First-principles data

HSE06 predicts that a (11-20)-oriented surface of Ni3Ga2Al (#164) (film thickness 8.1 Å) (remark: doubtful: it includes the strain energy of another functional's geometry) has a surface energy per unit area of 1.43 J/m².
r2SCAN+D3(BJ) predicts that a (110)-oriented surface of TiNbPdZn (#99) (film thickness 7.9 Å) has a surface energy per unit area of 2.28 J/m².
PET-OMat-S (machine-learned potential) predicts that a (110)-oriented surface of TaNbVW (#216) (film thickness 6.7 Å) has a surface energy per unit area of 2.40 J/m².
PBEsol+D3(BJ) gives a (110)-oriented surface of CsH2N (#11) (film thickness 9.6 Å) (remark: doubtful: it includes the strain energy of another functional's geometry) a surface energy per unit area of 0.16 J/m².
PET-OMat-S (machine-learned potential) predicts that a (0001)-oriented surface of IrCo2Al4 (#166) (film thickness 12.9 Å) has a surface energy per unit area of 1.62 J/m².
WC predicts that a (10-10)-oriented surface of CsMo3S3 (#176) (film thickness 8.0 Å) (remark: doubtful: it includes the strain energy of another functional's geometry) has a surface energy per unit area of 0.15 J/m².
PBEsol predicts that a (11-20)-oriented surface of Ti2AgCu3 (#156) (film thickness 6.7 Å) has a surface energy per unit area of 1.58 J/m².
vdW-DF2 gives the (100) surface of WCoNi2 (I4/mmm) (7.0 Å film) (remark: doubtful: it includes the strain energy of another functional's geometry) a surface energy per unit area of 2.42 J/m².
r2SCAN-L predicts that the (101) surface of ScCuOS (P4/nmm) (13.2 Å film) (remark: doubtful: it includes the strain energy of another functional's geometry) has a surface energy per unit area of 0.19 J/m².
r²SCAN predicts that the (100) surface of SrMnGe (P4/nmm) (7.9 Å film) (remark: doubtful: it includes the strain energy of another functional's geometry) has a surface energy per unit area of 1.01 J/m².
HSE06 predicts that a (001)-oriented surface of Sc4FeBi (#15) (film thickness 10.3 Å) (remark: doubtful: it includes the strain energy of another functional's geometry) has a surface energy per unit area of 1.33 J/m².
PBEsol gives a (110)-oriented surface of TiTa2 (#139) (film thickness 9.3 Å) a surface energy per unit area of 2.31 J/m².